tetragonal CdMg$_3$Zn$_4$Zr$_4$ (I4mm)
functional: r2SCAN meta-GGA
density: 5.797 g/cm³
mean distance to the nearest neighbour: 2.850 Å
lattice constant a: 4.413 Å
lattice constant c: 23.88 Å
mean distance from Mg to its 12 nearest neighbours: 3.020 Å
mean distance from Cd to its 12 nearest neighbours: 3.022 Å